Simulation summary

When orthorhombic AsBi₂Ga₃(010) surface [#44] (t_film = 6.5 Å) is calculated with DFT-PBE, the computed VBM–CBM gap is 0.00 eV.